First-principles data

crystal	space group	method	result
SnNpTlBr₆	P3̄1c	r²SCAN+U	Np local moment 3.78 μB
InZnBa₄	P4/mmm	r²SCAN+rVV10	Zn local moment -0.07 μB; In local moment 0.10 μB
K₂UP₂O₈	P3̄	r²SCAN+U	U local moment 1.71 μB
NpCu₂I₆	C2/m	r²SCAN+rVV10	Cu local moment -0.19 μB; Np local moment 3.67 μB
MoNb₂Ti₆	P3̄m1	DFT (r2SCAN)	Nb local moment -0.21 μB; Mo local moment -0.40 μB
USc₃Rb₄Se₈	R3̄m	r²SCAN+rVV10	Sc local moment 0.06 μB; U local moment 2.49 μB
NiBiSr₂O₆	P2₁/c	r²SCAN+U	Ni local moment 1.12 μB
NpTlNaBr₆	P3̄1c	r²SCAN+rVV10	Np local moment 2.98 μB
HgReF6	P-1	r²SCAN+rVV10	Hg local moment -0.22 μB; Re local moment 0.70 μB
NiAg₂BaF₆	P2₁/c	r²SCAN+U	Ni local moment 1.74 μB
Co₄YSi₂	P4₂/mnm	DFT (r2SCAN)	Y local moment -0.04 μB; Co local moment 1.54 μB; Si local moment -0.03 μB
PdPt3	I4/mmm	DFT (r2SCAN)	Pd local moment 0.30 μB